{"compound": "third transition state in the aqueous cleavage of the Si-Si bond of SiH(OH)-SiH2 in the ring SiH(OH)(SiH2)5 (a cluster model of amorphous silicon) by HF", "system": "3 further explicit waters, etchant at 1 mol/L, associative path; at this point: 2 H transfers", "method": "B3LYP-D4/C-PCM", "internuclear distance of the scissile Si–Si bond to the leaving group [Å]": 4.158, "magnitude of the unstable-mode frequency [cm^-1]": 878}
{"compound": "intermediate in aqueous ClO⁻ oxidation of the Si-Si bond in the Si(SiH3)2F-SiH3 silicon cluster model", "system": "3 further explicit waters, etchant at 1 mol/L, multistep oxidation; at this point: adduct", "method": "B3LYP-D4/C-PCM", "internuclear distance of the scissile Si–Si bond to the leaving group [Å]": 2.361, "internuclear separation R(Si–O) of the new bond [Å]": 1.953, "angle between the newly formed bond and the leaving-group bond [°]": 86}
{"compound": "first transition state in the aqueous cleavage of the Si-Si bond of Si(SiH3)(OH)2-SiH3 (a cluster model of silicon) by OH⁻", "system": "no further explicit waters, etchant at 1 mol/L, associative path; at this point: Si-O forms", "method": "B3LYP-D4/C-PCM", "internuclear distance of the scissile Si–Si bond to the leaving group [Å]": 2.346, "magnitude of the unstable-mode frequency [cm^-1]": 185, "d(Si–O) of the forming bond [Å]": 2.383, "angle between the forming bond and the leaving-group bond [°]": 81}
{"compound": "second intermediate in the aqueous cleavage of the Si-Si bond of SiH3-SiH3 (a cluster model of silicon) by OH⁻", "system": "6 further explicit waters, etchant at 1 mol/L, associative path; at this point: with the bond broken and a new group on the center", "method": "B3LYP-D4/C-PCM", "internuclear distance of the scissile Si–Si bond to the leaving group [Å]": 4.271, "internuclear separation R(Si–O) of the new bond [Å]": 1.659, "angle between the newly formed bond and the leaving-group bond [°]": 41}
{"compound": "first transition state in the aqueous cleavage of the Si-Si bond of SiH(OH)-SiH2 in the ring SiH(OH)(SiH2)5 (a cluster model of amorphous silicon) by OH⁻", "system": "3 further explicit waters, etchant at 1 mol/L, associative path; at this point: Si-O forms", "method": "B3LYP-D4/C-PCM", "internuclear distance of the scissile Si–Si bond to the leaving group [Å]": 2.348, "magnitude of the unstable-mode frequency [cm^-1]": 128, "d(Si–O) of the forming bond [Å]": 2.370, "angle between the forming bond and the leaving-group bond [°]": 82}
{"compound": "the fourth intermediate in the aqueous oxidation of the Si-Si bond of SiF3-SiF3 (a cluster model of silicon) by peracetic acid", "system": "3 further explicit waters, etchant at 1 mol/L, multistep oxidation; at this point: with the bond whole", "method": "B3LYP-D4/C-PCM", "internuclear distance of the scissile Si–Si bond to the leaving group [Å]": 2.348}
{"compound": "TS3 of HF2⁻ attack on the Si-Si bond of the silicon cluster model Si(SiH3)(OH)2-SiH3 in aqueous solution", "system": "6 further explicit waters, etchant at 1 mol/L, associative path; at this point: H transfer", "method": "B3LYP-D4/C-PCM", "internuclear distance of the scissile Si–Si bond to the leaving group [Å]": 4.228, "magnitude of the unstable-mode frequency [cm^-1]": 769}
{"compound": "third intermediate in the aqueous cleavage of the Si-Si bond of SiF2-Si on an edge of a ten-atom cage cut from silicon and capped with H, as on a (100) face (a cluster model of silicon) by acid hydrolysis with H3O⁺", "system": "3 further explicit waters, etchant at 1 mol/L, associative path; at this point: with the bond broken and a new group on the center", "method": "B3LYP-D4/C-PCM", "internuclear distance of the scissile Si–Si bond to the leaving group [Å]": 4.363, "internuclear separation R(Si–O) of the new bond [Å]": 1.641, "angle between the newly formed bond and the leaving-group bond [°]": 40}
{"compound": "the third transition state in the aqueous cleavage of the Si-Si bond of SiHF2-SiH3 (a cluster model of silicon) by water (helped by NH3)", "system": "3 further explicit waters, etchant at 1 mol/L, associative path; at this point: 2 H transfers", "method": "B3LYP-D4/C-PCM", "internuclear distance of the scissile Si–Si bond to the leaving group [Å]": 4.358, "magnitude of the unstable-mode frequency [cm^-1]": 1177}
{"compound": "first transition state in the aqueous cleavage of the Si-Si bond of SiH3-SiH3 (a cluster model of silicon) by HF2⁻", "system": "no further explicit waters, etchant at 1 mol/L, associative path; at this point: Si-F forms", "method": "B3LYP-D4/C-PCM", "internuclear distance of the scissile Si–Si bond to the leaving group [Å]": 2.349, "magnitude of the unstable-mode frequency [cm^-1]": 189, "d(Si–F) of the forming bond [Å]": 1.800, "angle between the forming bond and the leaving-group bond [°]": 94}
{"compound": "first transition state in the aqueous cleavage of the Si-Si bond of Si(OH)F-Si on an edge of a ten-atom cage cut from silicon and capped with H, as on a (100) face (a cluster model of silicon) by NH2O⁻", "system": "3 further explicit waters, etchant at 1 mol/L, associative path; at this point: Si-O forms and H transfer", "method": "B3LYP-D4/C-PCM", "internuclear distance of the scissile Si–Si bond to the leaving group [Å]": 2.367, "magnitude of the unstable-mode frequency [cm^-1]": 990, "d(Si–O) of the forming bond [Å]": 2.014, "angle between the forming bond and the leaving-group bond [°]": 85}
{"compound": "the first transition state in the aqueous cleavage of the Si-Si bond of SiH(NH2)2-SiH3 (a cluster model of silicon-rich nitride) by HF", "system": "3 further explicit waters, etchant at 1 mol/L, associative path; at this point: Si-F forms", "method": "B3LYP-D4/C-PCM", "internuclear distance of the scissile Si–Si bond to the leaving group [Å]": 2.333, "magnitude of the unstable-mode frequency [cm^-1]": 73, "d(Si–F) of the forming bond [Å]": 2.448, "angle between the forming bond and the leaving-group bond [°]": 72}
{"compound": "Si(OH)3-Si(SiH3)(GeH3)2 in water", "system": "before the bond indicated by the dash is attacked", "method": "B3LYP-D4/C-PCM", "internuclear distance of the scissile Si–Si bond to the leaving group [Å]": 2.329}
{"compound": "the third transition state in the aqueous cleavage of the Si-Si bond of SiH(OH)-Si on an edge of a ten-atom cage cut from silicon and capped with H, as on a (100) face (a cluster model of silicon) by NH2O⁻", "system": "3 further explicit waters, etchant at 1 mol/L, associative path; at this point: H transfer", "method": "B3LYP-D4/C-PCM", "internuclear distance of the scissile Si–Si bond to the leaving group [Å]": 4.218, "magnitude of the unstable-mode frequency [cm^-1]": 1484}
{"compound": "TS3 of OH⁻ attack on the Si-Si bond of the silicon cluster model SiH2(SiH3)-SiH3 in aqueous solution", "system": "2 further explicit waters, etchant at 1 mol/L, associative path; at this point: H transfer", "method": "B3LYP-D4/C-PCM", "internuclear distance of the scissile Si–Si bond to the leaving group [Å]": 4.063, "magnitude of the unstable-mode frequency [cm^-1]": 1037}
{"compound": "second intermediate in the aqueous cleavage of the Si-Si bond of SiHF-Si on an edge of a ten-atom cage cut from silicon and capped with H, as on a (100) face (a cluster model of silicon) by water (helped by H3PO4)", "system": "3 further explicit waters, etchant at 1 mol/L, associative path; at this point: with the bond broken and a new group on the center", "method": "B3LYP-D4/C-PCM", "internuclear distance of the scissile Si–Si bond to the leaving group [Å]": 4.248, "internuclear separation R(Si–O) of the new bond [Å]": 1.647, "angle between the newly formed bond and the leaving-group bond [°]": 39}
{"compound": "first intermediate (INT1) of the OH⁻-induced Si-Si bond cleavage in Si(SiH3)(OH)2-SiH3 (silicon cluster model) in water", "system": "4 further explicit waters, etchant at 1 mol/L, associative path; at this point: adduct", "method": "B3LYP-D4/C-PCM", "internuclear distance of the scissile Si–Si bond to the leaving group [Å]": 2.368}
{"compound": "the second transition state in the aqueous cleavage of the Si-Si bond of Si(SiH3)3-SiH3 (a cluster model of silicon) by water (helped by NH3)", "system": "3 further explicit waters, etchant at 1 mol/L, associative path; at this point: Si-Si breaks", "method": "B3LYP-D4/C-PCM", "internuclear distance of the scissile Si–Si bond to the leaving group [Å]": 2.929, "magnitude of the unstable-mode frequency [cm^-1]": 70}
{"compound": "fifth transition state in the aqueous cleavage of the Si-Si bond of SiH(NH2)2-SiH3 (a cluster model of silicon-rich nitride) by water", "system": "3 further explicit waters, in pure water, associative path; at this point: H transfer", "method": "B3LYP-D4/C-PCM", "internuclear distance of the scissile Si–Si bond to the leaving group [Å]": 4.273, "magnitude of the unstable-mode frequency [cm^-1]": 1133}
{"compound": "second transition state in the aqueous oxidation of the Si-Si bond of SiHF-Si on an edge of a ten-atom cage cut from silicon and capped with H, as on a (100) face (a cluster model of silicon) by peracetic acid with HF", "system": "3 further explicit waters, etchant at 1 mol/L, its parts already together, multistep oxidation; at this point: Si-O forms, Si-Si breaks, O-O breaks and H transfer", "method": "B3LYP-D4/C-PCM", "internuclear distance of the scissile Si–Si bond to the leaving group [Å]": 2.453, "magnitude of the unstable-mode frequency [cm^-1]": 466}
{"compound": "second saddle point on the aqueous F⁻ cleavage path of the Si-Si bond of Si(SiH3)F2-SiH3 (cluster model of silicon)", "system": "6 further explicit waters, etchant at 1 mol/L, associative path; at this point: Si-Si breaks", "method": "B3LYP-D4/C-PCM", "internuclear distance of the scissile Si–Si bond to the leaving group [Å]": 3.488, "magnitude of the unstable-mode frequency [cm^-1]": 59}
{"compound": "second transition state in the aqueous oxidation of the Si-Si bond of Si(SiH3)2F-SiH3 (a cluster model of silicon) by peracetic acid with HF", "system": "3 further explicit waters, etchant at 1 mol/L, its parts already together, multistep oxidation; at this point: Si-O forms, Si-Si breaks, O-O breaks and 3 H transfers", "method": "B3LYP-D4/C-PCM", "internuclear distance of the scissile Si–Si bond to the leaving group [Å]": 2.443, "magnitude of the unstable-mode frequency [cm^-1]": 497}
{"compound": "the first transition state in the aqueous cleavage of the Si-Si bond of Si(OH)3-SiH(SiH3)2 (a cluster model of silicon) by HF", "system": "3 further explicit waters, etchant at 1 mol/L, associative path; at this point: Si-F forms", "method": "B3LYP-D4/C-PCM", "internuclear distance of the scissile Si–Si bond to the leaving group [Å]": 2.333, "magnitude of the unstable-mode frequency [cm^-1]": 150, "d(Si–F) of the forming bond [Å]": 2.194, "angle between the forming bond and the leaving-group bond [°]": 79}
{"compound": "first transition state in the aqueous oxidation of the Si-Si bond of SiH3-SiH3 (a cluster model of silicon) by HO2⁻", "system": "6 further explicit waters, etchant at 1 mol/L, multistep oxidation; at this point: Si-O forms", "method": "B3LYP-D4/C-PCM", "internuclear distance of the scissile Si–Si bond to the leaving group [Å]": 2.337, "magnitude of the unstable-mode frequency [cm^-1]": 56}